Simulation summary

clean AlN(11-20), reaction PH3(g) → PH2* + H* (dissociative adsorption; PH2 goes to the Al atom and H to the N atom) at two bonded surface atoms (bare Al and bare N), 1.07 nm² cell / HSE06-D3(BJ)//r2SCAN+rVV10 (remark: its k-points omit Γ, so the gap may be too wide) / calculated thin-slab band gap including surface states before the reaction 4.75 eV / pre-reaction HOMO level of the slab relative to E_vac -6.55 eV / E_LUMO of the slab vs. vacuum (before the step) -1.80 eV / calculated thin-slab band gap including surface states at the transition state 4.33 eV / calculated post-reaction bandgap of the thin slab with surface states included and the products still adsorbed 3.50 eV
α-cristobalite SiO2(101) with a single-silanol density of 4.9 nm⁻², reaction O-InMe2* + H2O2 → O-InMe(OMe)* + H2O (oxidant's insertion; following O-H* + InMe3 → O-InMe2* + CH4; the grafted In is bonded to one O and one OH of the surface), cell area 1.63 nm² / HSE06-D3(BJ)//r2SCAN+rVV10 / calculated thin-slab band gap including surface states before the reaction 5.89 eV / pre-reaction HOMO level of the slab relative to E_vac -7.14 eV / E_LUMO of the slab vs. vacuum (before the step) -1.25 eV
(2×1)-reconstructed Si0.5Ge0.5(100) surface with each dimer atom terminated by one hydrogen atom, etch step (*Ge)GeH3 → *GeH + GeH2(g) (GeH2 leaving; once the site has reacted with 2 H2), cell area 1.22 nm² / HSE06-D3(BJ)//r2SCAN+rVV10 (remark: its k-points omit Γ, so the gap may be too wide; one random arrangement of the alloy) / calculated band gap of the thin slab before the reaction step, including surface states 2.19 eV / E_HOMO (slab, before reaction, vs. vacuum) -5.31 eV / energy of the lowest unoccupied state of the initial slab, referenced to vacuum -3.12 eV
bare rutile GeO2(110), etch step *Ge + *OH + HBr(g) → *Ge-Br + H2O(g) (HBr turning OH into H2O; once the site has reacted with 1 HBr), 1.07 nm² cell / HSE06-D3(BJ)//r2SCAN+rVV10 (remark: sensitive to the slab's thickness) / calculated band gap of the thin slab before the reaction step, including surface states 3.07 eV / E_HOMO (slab, before reaction, vs. vacuum) -8.55 eV / energy of the lowest unoccupied state of the initial slab, referenced to vacuum -5.48 eV / calculated band gap of the thin slab at the transition state, including surface states 3.18 eV / calculated E_LUMO − E_HOMO of the reacted thin slab (surface states counted, any gas product removed) 2.66 eV / E_HOMO − E_vac of the slab (after the step, any gaseous product desorbed) -8.60 eV
hydroxylated α-Al2O3(0001) (15.3 bridging OH nm⁻²), reaction O-H* + Ta(OEt)5 → O-Ta(OEt)4* + EtOH (first ligand exchange), cell area 1.37 nm² / HSE06-D3(BJ)//r2SCAN+rVV10 / calculated thin-slab band gap including surface states before the reaction 5.60 eV / pre-reaction HOMO level of the slab relative to E_vac -6.36 eV / E_LUMO of the slab vs. vacuum (before the step) -0.76 eV / calculated thin-slab band gap with surface states for the product surface after any gaseous product has desorbed 5.16 eV / E_HOMO − E_vac of the slab after the reaction step with any gaseous product removed -5.75 eV / lowest unoccupied eigenvalue of the final-state slab (E_vac = 0, any gas-phase product removed) -0.59 eV
(111)-oriented germanium in which every top surface atom carries one H atom, etch step (*Ge)GeF3 + HF(g) + H2O(g) → *GeH + GeF4(g) + H2O(g) (HF breaking the last Ge-Ge back bond, with H2O as the proton's relay; once the site has reacted with 2 HF), cell area 1.25 nm² / r2SCAN+rVV10 (remark: its k-points omit Γ, so the gap may be too wide) / calculated band gap of the thin slab before the reaction step, including surface states 1.46 eV
Si(100)-(2×1):H (one H per dimer atom), reaction Si-H* + La(iPrCp)3 → Si-La(iPrCp)2* + iPrCpH (ligand exchange on a hydrogen-ended surface), cell area 1.18 nm² / HSE06-D3(BJ)//r2SCAN+rVV10 (remark: crowded by its periodic images; its k-points omit Γ, so the gap may be too wide) / calculated thin-slab band gap including surface states at the transition state 2.10 eV
hydroxylated monoclinic HfO2(-111) surface bearing 2.3 terminal OH and 2.3 bridging OH per nm², reaction O-H* + SiH2(NHtBu)2 → O-SiH2(NHtBu)* + tBuNH2 (first ligand exchange), cell area 1.31 nm² / HSE06-D3(BJ)//r2SCAN+rVV10 / calculated thin-slab band gap including surface states before the reaction 5.93 eV / pre-reaction HOMO level of the slab relative to E_vac -7.75 eV / E_LUMO of the slab vs. vacuum (before the step) -1.82 eV / calculated thin-slab band gap with surface states for the product surface after any gaseous product has desorbed 5.71 eV / E_HOMO − E_vac of the slab after the reaction step with any gaseous product removed -6.92 eV / lowest unoccupied eigenvalue of the final-state slab (E_vac = 0, any gas-phase product removed) -1.21 eV
clean La2O3(0001) (hexagonal polymorph), etch step *OH + *OH → *O + H2O(g) (H2O forming from OH and a neighbouring OH; once the site has reacted with 2 HCl), cell area 1.20 nm² / r2SCAN+rVV10 (remark: the initial surface may have a lower form) / calculated band gap of the thin slab before the reaction step, including surface states 4.10 eV
β-Si3N4(0001) with 6.0 F and 6.0 NH per nm², etch step (*N)SiF3 + HF(g) + HF(g) → *NH + HF(g) + SiF4(g) (HF breaking the last Si-N back bond, with a second HF as the proton's relay; once the site has reacted with 2 HF), 1.50 nm² cell / HSE06-D3(BJ)//r2SCAN+rVV10 (remark: one edge is a state of the slab's back) / calculated band gap of the thin slab before the reaction step, including surface states 4.99 eV / E_HOMO (slab, before reaction, vs. vacuum) -7.04 eV / energy of the lowest unoccupied state of the initial slab, referenced to vacuum -2.06 eV / calculated E_LUMO − E_HOMO of the reacted thin slab (surface states counted, any gas product removed) 4.99 eV / E_HOMO − E_vac of the slab (after the step, any gaseous product desorbed) -6.74 eV / lowest unoccupied eigenvalue of the reacted slab, referenced to the vacuum level, with no gas-phase products present -1.75 eV
amorphous Si2N2O with 1.7 NH2, 3.4 OH and 3.4 NH per nm², etch step (*NH)2(*O)SiF + HF(g) + HF(g) → (*NH)2SiF2 + *OH + HF(g) (HF breaking the Si-O back bond, with a second HF as the proton's relay), at the Si that starts bonded to F at 1.59, O at 1.64, N at 1.69 and N at 1.71 Å, whose 1.64 Å bond breaks, 1.18 nm² cell / HSE06-D3(BJ)//r2SCAN+rVV10 (remark: its edge-sharing tetrahedra may be unusually reactive; one patch of a glass that a learned potential made; one site of one small amorphous model; the surface is metastable, as it has a lower form) / calculated E_LUMO − E_HOMO of the reacted thin slab (surface states counted, any gas product removed) 5.21 eV / E_HOMO − E_vac of the slab (after the step, any gaseous product desorbed) -6.37 eV / lowest unoccupied eigenvalue of the reacted slab, referenced to the vacuum level, with no gas-phase products present -1.16 eV
bare In0.5Ga0.5As(110), etch step *GaBr + HBr(g) → *GaBr-Br + H (on 1 As), where Br is shared with Ga (HBr splitting its H-Br bond; once the site has reacted with 1 HBr), 1.46 nm² cell / HSE06-D3(BJ)//r2SCAN+rVV10 (remark: its k-points omit Γ, so the gap may be too wide; the alloy is an ordered stand-in; the molecule first splits at other atoms; the saddle covers only a later part of the step) / calculated band gap of the thin slab at the transition state, including surface states 2.00 eV
bare (110) surface of GaSb, etch step *SbH2 + *SbH → *Sb + SbH3(g) (SbH3 forming from SbH2 and a neighbouring SbH; once the site has reacted with 3 HBr), cell area 1.58 nm² / HSE06-D3(BJ)//r2SCAN+rVV10 (remark: its k-points omit Γ, so the gap may be too wide; the initial surface may have a lower form) / calculated band gap of the thin slab before the reaction step, including surface states 1.64 eV / E_HOMO (slab, before reaction, vs. vacuum) -5.73 eV / energy of the lowest unoccupied state of the initial slab, referenced to vacuum -4.09 eV
bare AlN(11-20), neutral Sn atom on Al's site, cell area 1.07 nm² / HSE06-D3(BJ)//r2SCAN+rVV10 (remark: its k-points omit Γ, so the gap may be too wide; the reference has a trapped carrier, so it depends on that one's depth) / calculated gap of the thin slab with its surface states (with Sn in the third atomic layer) 1.24 eV / highest occupied level of the slab (with Sn in the third atomic layer, relative to vacuum) -3.54 eV / lowest unoccupied level of the slab (with Sn in the third atomic layer, relative to vacuum) -2.30 eV / calculated gap of the thin slab with its surface states (with Sn in the fourth atomic layer) 0.99 eV / highest occupied level of the slab (with Sn in the fourth atomic layer, relative to vacuum) -3.35 eV / lowest unoccupied level of the slab (with Sn in the fourth atomic layer, relative to vacuum) -2.35 eV
bare (110) surface of GaAs, etch step (*As)2(*AsBr)GaBr → the surface without it + GaBr(g) (GaBr leaving; once the site has reacted with 1 Br2), cell area 1.35 nm² / r2SCAN+rVV10 (remark: a structure isn't fully relaxed; it's only for a move to another site; its k-points omit Γ, so the gap may be too wide; the saddle may be that of another motion) / calculated band gap of the thin slab at the transition state, including surface states 0.15 eV
bixbyite-structure Y2O3(111) after fluorination, 9.3 F·nm⁻², etch step *YF3 + *O + HF(g) + H2O(g) → *YF3-F + *O-H + H2O(g) (HF splitting its H-F bond over YF3 and O, with H2O as the proton's relay), cell area 1.94 nm² / HSE06-D3(BJ)//r2SCAN+rVV10 (remark: one edge is a state of the slab's back; the surface has many forms, and lower ones may exist) / calculated band gap of the thin slab before the reaction step, including surface states 4.44 eV / E_HOMO (slab, before reaction, vs. vacuum) -6.30 eV / energy of the lowest unoccupied state of the initial slab, referenced to vacuum -1.87 eV / calculated band gap of the thin slab at the transition state, including surface states 4.42 eV / calculated E_LUMO − E_HOMO of the reacted thin slab (surface states counted, any gas product removed) 4.43 eV / E_HOMO − E_vac of the slab (after the step, any gaseous product desorbed) -6.83 eV
hydroxylated m-ZrO2(-111) with 4.5 bridging OH per nm², reaction O-H* + O-Zr(NEt2)3* → (O)2Zr(NEt2)2* + HNEt2 (later ligand exchange; following O-H* + Zr(NEt2)4 → O-Zr(NEt2)3* + HNEt2; the grafted Zr is bonded to two O of the surface), cell area 1.33 nm² / HSE06-D3(BJ)//r2SCAN+rVV10 / calculated thin-slab band gap including surface states before the reaction 3.96 eV / pre-reaction HOMO level of the slab relative to E_vac -5.31 eV / E_LUMO of the slab vs. vacuum (before the step) -1.35 eV / calculated thin-slab band gap including surface states at the transition state 4.00 eV
bare InP(110), reaction InCl(g) → InCl* (adsorption of a growth species), cell area 1.47 nm² / HSE06-D3(BJ)//r2SCAN+rVV10 (remark: its k-points omit Γ, so the gap may be too wide) / calculated slab band gap including surface states, before adsorption 2.37 eV / HOMO energy of the slab before adsorption vs. vacuum -5.83 eV / lowest unoccupied orbital energy of the substrate slab before adsorption, relative to vacuum -3.46 eV / calculated E_g of the slab with the adsorbed molecule 2.25 eV / highest occupied level of the slab with the molecule adsorbed, relative to vacuum -5.73 eV / lowest unoccupied level of the slab with the molecule adsorbed, relative to vacuum -3.48 eV